trigonal TaW3S5Se3 (#156) | GFN1-xTB (tight binding) | average DOS within approximately ±0.4 eV of the Fermi level: 0.301 states/eV per atom
cubic Ir7Ni (#225), substitutional Mn impurity at the Ir site (Mn_Ir) (next to 12 Ir), 1 in 28 | HSE06 | average DOS within approximately ±0.4 eV of the Fermi level: 0.548 states/eV per atom | degree of spin polarisation around E_F: -18.59 % | total spin moment per cell: 14.97 μB | maximum atom-resolved spin moment: 4.075 μB
monoclinic Ta2Nb5 (#12) | mBEEF | average DOS within approximately ±0.4 eV of the Fermi level: 1.346 states/eV per atom
famatinite Cu3SbS4, substitutional Pb impurity at the Cu site (Pb_Cu) (site 2 of 2), 1 in 12 | r2SCAN+SOC | average DOS within approximately ±0.4 eV of the Fermi level: 0.315 states/eV per atom